compound; case; functional; remark; result
aqueous cleavage of the Ga-O bond of Ga(OH)2(H2O)-OSn(OH)3 (a cluster model of an oxide of In, Ga, Zn or Sn, such as IGZO or ITO) by acid hydrolysis with H3O⁺; 3 further explicit waters, etchant at 1 mol/L, hydrolysis; PBE0-D3(BJ)/SMD//B3LYP-D4; "this method missed its lab check; the change with temperature is unreliable; the metal has fewer neighbors than in many solids, so may react far more easily than its film; the metal may hold too few waters; ωB97M-V's barriers on metals are below measured ones; forms with a further bridge, which can be much lower, were left out"; "log10 k (Eyring, per bond, k in s⁻¹, 80 °C, 1 M etchant) 6.7; log10 k (Eyring, per bond, k in s⁻¹, 160 °C, 1 M etchant) 7.6"
Si-N cleavage reaction in silicon nitride wet etching by aqueous OH⁻ (model cluster Si(OH)3-NHSi(OH)3); 3 further explicit waters, etchant at 1 mol/L, associative path; PBE0-D3(BJ)/SMD//B3LYP-D4; "this method missed its lab check; the change with temperature is unreliable; ωB97M-V's Si-N barriers are far below those from measured etch rates"; log10 k (Eyring, per bond, k in s⁻¹, 80 °C, 1 M etchant) 5.1
aqueous cleavage of the B-N bond of B(OH)2-NHBH2 (a cluster model of boron nitride) by F⁻; 3 further explicit waters, etchant at 1 mol/L, associative path; PBE0-D3(BJ)/SMD//B3LYP-D4; "this method missed its lab check; the change with temperature is unreliable"; log10 k (Eyring, per bond, k in s⁻¹, 80 °C, 1 M etchant) -5.4
H3PO4 attack on a Hf(OH)2F-OHf(OH)3 cluster representing HfO2 with Hf–O bond rupture in aqueous medium; 3 further explicit waters, etchant at 1 mol/L, a path on which the metal first binds the new group; ωB97M-V/C-PCM//B3LYP-D4; "this method missed its lab check; the change with temperature is unreliable; the metal has fewer neighbors than in many solids, so may react far more easily than its film; the metal may hold too few waters; ωB97M-V's barriers on metals are below measured ones; forms with a further bridge, which can be much lower, were left out"; "log10 k (Eyring, per bond, k in s⁻¹, 80 °C, 1 M etchant) -0.3; log10 k (Eyring, per bond, k in s⁻¹, 160 °C, 1 M etchant) 2.3"
the aqueous cleavage of the Hf-O bond of Hf(OH)3-OHf(OH)3 (a cluster model of HfO2) by acetic acid; 3 further explicit waters, etchant at 1 mol/L, a path on which the metal first binds the new group; r²SCAN-D4/SMD//B3LYP-D4; "this method missed its lab check; the change with temperature is unreliable; the metal has fewer neighbors than in many solids, so may react far more easily than its film; the metal may hold too few waters; ωB97M-V's barriers on metals are below measured ones; forms with a further bridge, which can be much lower, were left out"; log10 k (Eyring, per bond, k in s⁻¹, 80 °C, 1 M etchant) 5.6
the aqueous cleavage of the Si-Si bond of SiH-Si under the dimer of a nine-atom cage cut from Si(100) and capped with H (a cluster model of silicon) by HF2⁻; 3 further explicit waters, etchant at 1 mol/L, direct path with no adduct; r²SCAN-D4/SMD//B3LYP-D4; "this method missed its lab check; the change with temperature is unreliable; a lower path may exist"; log10 k (Eyring, per bond, k in s⁻¹, 80 °C, 1 M etchant) -5.1
reaction Ge(GeH3)2F-GeH3 + H2O (Ge-Ge cleavage, aqueous, Ge cluster model); 3 further explicit waters, in pure water, direct path with no adduct; LC-ωPBE-D3(BJ)/SMD//B3LYP-D4; "this method missed its lab check; the change with temperature is unreliable; a lower path may exist; ωB97M-V's barriers for Ge and SiGe are far above those from measured etch rates"; "lg(k/s⁻¹) per bond from Eyring theory in pure H2O at 80 °C -12.8; lg(k/s⁻¹) per bond from Eyring theory in pure H2O at 160 °C -9.5"
the aqueous cleavage of the Si-C bond of Si(OH)3-CH2SiH3 (a cluster model of SiC or SiCO) by OH⁻; 1 further explicit water, etchant at 1 mol/L, associative path; PBE0-D3(BJ)/SMD//B3LYP-D4; "this method missed its lab check; the change with temperature is unreliable; with so few waters the separated reactants lie too high, so the etchant seems too reactive"; log10 k (Eyring, per bond, k in s⁻¹, 80 °C, 1 M etchant) -0.8
aqueous cleavage of the Si-Br bond of Si(SiH3)3-Br (a cluster model of silicon after a halogen's etch) by water (helped by F⁻); 3 further explicit waters, etchant at 1 mol/L, associative path; r²SCAN-D4/SMD//B3LYP-D4; "this method missed its lab check; the change with temperature is unreliable; rough, as its top isn't a saddle"; log10 k (Eyring, per bond, k in s⁻¹, 80 °C, 1 M etchant) 6.8
aqueous-phase H2O2/HF oxidation of the Si–Si bond in a SiH(SiH3)2-SiH3 cluster representing silicon; 3 further explicit waters, etchant at 1 mol/L, its parts already together, multistep oxidation; LC-ωPBE-D3(BJ)/SMD//B3LYP-D4; "this method missed its lab check; the change with temperature is unreliable"; log10 of the Eyring rate constant per bond (s⁻¹) at 80 °C and 1 M preassociated etchant -9.6
aqueous-phase H3O⁺-promoted hydrolysis of the Si–N linkage in a Si(OSiH3)2(OH)-NHSiH3 cluster representing silicon oxynitride; 3 further explicit waters, etchant at 1 mol/L, associative path; r²SCAN-D4/SMD//B3LYP-D4; "this method missed its lab check; the change with temperature is unreliable; ωB97M-V's Si-N barriers are far below those from measured etch rates"; "log10 k (Eyring, per bond, k in s⁻¹, 80 °C, 1 M etchant) 3.8; log10 k (Eyring, per bond, k in s⁻¹, 160 °C, 1 M etchant) 3.6"
wet-etch step in which aqueous OH⁻ cleaves Si(OH)3-F at the Si-F bond; 3 further explicit waters, etchant at 1 mol/L, associative path; DLPNO-CCSD(T)/CBS//B3LYP-D4 plus ωB97M-V/SMD solvation; "this method missed its lab check; the change with temperature is unreliable"; log10 k (Eyring, per bond, k in s⁻¹, 80 °C, 1 M etchant) 4.8
oxidation of the Si–Si bond in the silicon cluster model Si(OH)3-SiH2OH by HO2⁻ in aqueous solution; 3 further explicit waters, etchant at 1 mol/L, multistep oxidation; LC-ωPBE-D3(BJ)/SMD//B3LYP-D4; "this method missed its lab check; the change with temperature is unreliable; rough, as its top isn't a saddle"; log10 k (Eyring, per bond, k in s⁻¹, 80 °C, 1 M etchant) 5.7
aqueous-phase rupture of the Si–O linkage in Si(OSiH3)2F-OSiH3, a cluster mimicking SiO2, by HF2⁻ in the presence of NH4⁺; 3 further explicit waters, etchant at 1 mol/L, its parts already together, associative path; r²SCAN-D4/SMD//B3LYP-D4; "this method missed its lab check; the change with temperature is unreliable"; log10 of the Eyring rate constant per bond (s⁻¹) at 80 °C and 1 M preassociated etchant 3.4
aqueous oxidation of the Si-Si bond of SiH(OH)-SiH2 in the ring SiH(OH)(SiH2)4 (a cluster model of amorphous silicon) by HO2⁻; 3 further explicit waters, etchant at 1 mol/L, multistep oxidation; ωB97M-V/C-PCM//B3LYP-D4; "this method missed its lab check; the change with temperature is unreliable"; log10 k (Eyring, per bond, k in s⁻¹, 80 °C, 1 M etchant) 8.9
Si-N bond scission by aqueous H3PO4 in Si(NH2)F2-NHSiH3 (a model cluster for Si3N4); 3 further explicit waters, etchant at 1 mol/L, associative path; ωB97M-V/C-PCM//B3LYP-D4; "this method missed its lab check; the change with temperature is unreliable; probably overstates the barrier, as another protonated group would leave first; ωB97M-V's Si-N barriers are far below those from measured etch rates"; "log10 k (Eyring, per bond, k in s⁻¹, 80 °C, 1 M etchant) 5.8; log10 k (Eyring, per bond, k in s⁻¹, 160 °C, 1 M etchant) 5.2"
Si(GeH3)(SiH3)(OH)-H + OH⁻ (aqueous Si-H cleavage, SiGe cluster model); 3 further explicit waters, etchant at 1 mol/L, associative path; ωB97M-V/C-PCM//B3LYP-D4; "this method missed its lab check; the change with temperature is unreliable"; log10 k (Eyring, per bond, k in s⁻¹, 80 °C, 1 M etchant) 5.7
oxidation of the Ge–H bond in the Ge cluster model GeH(GeH3)2-H by H2O2 in aqueous solution; 4 further explicit waters, etchant at 1 mol/L, one-step oxidation; PBE0-D3(BJ)/SMD//B3LYP-D4; "this method missed its lab check; the change with temperature is unreliable; B3LYP-D4 and ωB97M-V disagree, so the saddle may be misplaced; ωB97M-V's barriers for Ge and SiGe are far above those from measured etch rates"; log10 k (Eyring, per bond, k in s⁻¹, 80 °C, 1 M etchant) -6.9
cleavage of the Zr–O bond of the zirconium silicate cluster model Zr(OH)3-OSi(OH)3 by HF2⁻ in water; 3 further explicit waters, etchant at 1 mol/L, a path on which the metal first binds the new group; LC-ωPBE-D3(BJ)/SMD//B3LYP-D4; "this method missed its lab check; the change with temperature is unreliable; the metal has fewer neighbors than in many solids, so may react far more easily than its film; the metal may hold too few waters; ωB97M-V's barriers on metals are below measured ones; forms with a further bridge, which can be much lower, were left out"; log10 k (Eyring, per bond, k in s⁻¹, 80 °C, 1 M etchant) 5.0
hydrolysis of the Si–N bond in the SiCN cluster model Si(OH)3-NHCH3 by H2O in aqueous solution; 3 further explicit waters, in pure water, associative path; PBE0-D3(BJ)/SMD//B3LYP-D4; "this method missed its lab check; the change with temperature is unreliable; ωB97M-V's Si-N barriers are far below those from measured etch rates"; "lg(k/s⁻¹) per bond from Eyring theory in pure H2O at 80 °C 4.4; lg(k/s⁻¹) per bond from Eyring theory in pure H2O at 160 °C 4.2"
hydrolysis of the Si-Si bond in SiF3-Si(SiH3)3 (a cluster model of silicon) in aqueous solution; 3 further explicit waters, in pure water, associative path; ωB97M-V/C-PCM//B3LYP-D4; "this method missed its lab check; the change with temperature is unreliable"; "lg(k/s⁻¹) per bond from Eyring theory in pure H2O at 80 °C -2.0; lg(k/s⁻¹) per bond from Eyring theory in pure H2O at 160 °C -0.9"
Si-N bond scission by aqueous HF in Si(NH2)3-NH2 (a model cluster for Si3N4); 3 further explicit waters, etchant at 1 mol/L, associative path; ωB97M-V/C-PCM//B3LYP-D4; "this method missed its lab check; the change with temperature is unreliable; ωB97M-V's Si-N barriers are far below those from measured etch rates"; log10 k (Eyring, per bond, k in s⁻¹, 80 °C, 1 M etchant) 8.9
the aqueous oxidation of the Si-H bond of Si(OH)3-H by H2O2; 3 further explicit waters, etchant at 1 mol/L, multistep oxidation; DLPNO-CCSD(T)/CBS//B3LYP-D4 plus ωB97M-V/SMD solvation; "this method missed its lab check; the change with temperature is unreliable"; log10 k (Eyring, per bond, k in s⁻¹, 80 °C, 1 M etchant) -7.5
Si-Si bond-breaking attack of OH⁻(aq) on the Si(OH)3-SiH3 cluster model of silicon; 4 further explicit waters, etchant at 1 mol/L, associative path; ωB97M-V/C-PCM//B3LYP-D4; "this method missed its lab check; the change with temperature is unreliable"; log10 k (Eyring, per bond, k in s⁻¹, 80 °C, 1 M etchant) 4.7
reaction of the F⁻ anion with Si(OH)3–OSiH3 (model compound for SiO2) that cleaves the Si–O linkage in water; 2 further explicit waters, etchant at 1 mol/L, associative path; ωB97M-V/C-PCM//B3LYP-D4; "this method missed its lab check; the change with temperature is unreliable"; log10 k (Eyring, per bond, k in s⁻¹, 80 °C, 1 M etchant) 5.4
aqueous cleavage of the Si-C bond of Si(OH)3-CH=CH2 (a cluster model of a low-k film, as made or after a plasma) by F⁻; 3 further explicit waters, etchant at 1 mol/L, associative path; PBE0-D3(BJ)/SMD//B3LYP-D4; "this method missed its lab check; the change with temperature is unreliable"; log10 k (Eyring, per bond, k in s⁻¹, 80 °C, 1 M etchant) -9.6
the aqueous cleavage of the Si-O bond of Si(OH)3-OSiH3 (a cluster model of SiO2) by HF; 1 further explicit water, etchant at 1 mol/L, associative path; DLPNO-CCSD(T)/CBS//B3LYP-D4 plus ωB97M-V/SMD solvation; "this method missed its lab check; the change with temperature is unreliable"; log10 k (Eyring, per bond, k in s⁻¹, 80 °C, 1 M etchant) -0.7
the aqueous cleavage of the Si-N bond of Si(NH2)2F-NHSiH3 (a cluster model of silicon nitride) by OH⁻; 2 further explicit waters, etchant at 1 mol/L, associative path; ωB97M-V/C-PCM//B3LYP-D4; "this method missed its lab check; the change with temperature is unreliable; ωB97M-V's Si-N barriers are far below those from measured etch rates"; log10 k (Eyring, per bond, k in s⁻¹, 80 °C, 1 M etchant) 4.7
H2SO4-aided aqueous reaction of water with the SiO2 model cluster Si(OH)3-OSiH3 that breaks the Si–O bond; 3 further explicit waters, etchant at 1 mol/L, its parts already together, associative path; LC-ωPBE-D3(BJ)/SMD//B3LYP-D4; "this method missed its lab check; the change with temperature is unreliable"; "log10 of the Eyring rate constant per bond (s⁻¹) at 80 °C and 1 M preassociated etchant 0.2; log10 of the Eyring rate constant per bond (s⁻¹) at 160 °C and 1 M preassociated etchant 0.7"
solution-phase Si-Si bond oxidation of SiH2(OH)-SiH2F (Si cluster model, oxidizer: H2O2, solvent: water); 3 further explicit waters, etchant at 1 mol/L, multistep oxidation; LC-ωPBE-D3(BJ)/SMD//B3LYP-D4; "this method missed its lab check; the change with temperature is unreliable"; log10 k (Eyring, per bond, k in s⁻¹, 80 °C, 1 M etchant) -1.1
the aqueous cleavage of the Si-H bond of Si(SiH3)(PH2)(OH)-H (a cluster model of silicon with phosphorus) by water; 3 further explicit waters, in pure water, associative path; PBE0-D3(BJ)/SMD//B3LYP-D4; "this method missed its lab check; the change with temperature is unreliable"; "lg(k/s⁻¹) per bond from Eyring theory in pure H2O at 80 °C -1.3; lg(k/s⁻¹) per bond from Eyring theory in pure H2O at 160 °C -0.2"
the aqueous cleavage of the Si-Si bond of Si(OH)3-SiH3 (a cluster model of silicon) by HCl; 3 further explicit waters, etchant at 1 mol/L, its parts already together, direct path with no adduct; PBE0-D3(BJ)/SMD//B3LYP-D4; "this method missed its lab check; the change with temperature is unreliable"; log10 of the Eyring rate constant per bond (s⁻¹) at 80 °C and 1 M preassociated etchant -6.5